compound, symmetry, method, result
BiTeS, #1, DFT (r2SCAN), V/N 33 Å³/atom
InGa6P7, #160, DFT (PBEsol), C13 40.06 GPa; C33 168.2 GPa; C44 42.75 GPa; Poisson's ratio from the Hill-averaged bulk and shear moduli 0.251; Vickers hardness (empirical model) 7.334 GPa; longitudinal sound speed in the polycrystalline material 5.847 km s⁻¹